Computed values

Within PBEsol, CaSSeY in R3m (+2.4% shear strain between [0001] and [1-100]) is found to have a lowest Γ-point phonon frequency excluding acoustic modes (imaginary reported as negative) of 152.7 cm^-1.
Co2C in Pnnm (+2.4% uniaxial strain along [100], other dimensions held) was studied in MACE-MPA-0 (machine-learned potential), where its lowest Γ-point phonon frequency excluding acoustic modes (imaginary reported as negative) equals 76.62 cm^-1.
C₂SbSiTi₄ in P6̄m2 was studied in SevenNet-l3i5 (machine-learned potential), where its lowest Γ-point phonon frequency excluding acoustic modes (imaginary reported as negative) equals 79.18 cm^-1.
CuAuSn in I4/mmm (+1.5% biaxial strain in the (001) plane) was studied in PET-OMAD-S (machine-learned potential), where its lowest Γ-point phonon frequency excluding acoustic modes (imaginary reported as negative) equals 16.83 cm^-1.
Within r2SCAN, FeNbF6 in Fm-3m (-1% biaxial strain in the (001) plane) (remark: doubtful: the run may have ended in a false, metastable or unconverged electronic or spin state) is found to have a lowest Γ-point phonon frequency excluding acoustic modes (imaginary reported as negative) of -97.81 cm^-1.
H₆IrKPb in F4̄3m was studied in LC-ωPBE, where its lowest Γ-point phonon frequency excluding acoustic modes (imaginary reported as negative) equals 45.80 cm^-1.
Zr4RhCu in Cmmm was studied in HISS, where its lowest Γ-point phonon frequency excluding acoustic modes (imaginary reported as negative) equals 90.99 cm^-1.
LiNbO₂ in P6₃/mmc (+3% uniaxial strain along [11-20], other dimensions held) was studied in PBEsol, where its lowest Γ-point phonon frequency excluding acoustic modes (imaginary reported as negative) equals 63.99 cm^-1.
Within PBEsol, NiAs-type AlP in P63/mmc is found to have a lowest Γ-point phonon frequency excluding acoustic modes (imaginary reported as negative) of 187.8 cm^-1.
Within r2SCAN, CdMgTe₃Zn in P6₃mc is found to have a lowest Γ-point phonon frequency excluding acoustic modes (imaginary reported as negative) of 19.12 cm^-1, a mean κ_lat (T = 300 K) of 4.846 W/m·K, a lattice thermal conductivity perpendicular to the c axis at 300 K of 5.463 W/m·K, a κph ∥ c at 300 K of 3.611 W/m·K and a direction-averaged lattice contribution to the thermal conductivity at 300 K with every element isotopically pure of 4.987 W/m·K.
Within MEAM (force field), L12 Cu₃Pt (+3% uniaxial strain along [110], other dimensions held) is found to have a lowest Γ-point phonon frequency excluding acoustic modes (imaginary reported as negative) of 95.79 cm^-1.
Within HSEsol, AgInSn₂ in P4/mmm is found to have a lowest Γ-point phonon frequency excluding acoustic modes (imaginary reported as negative) of 33.76 cm^-1.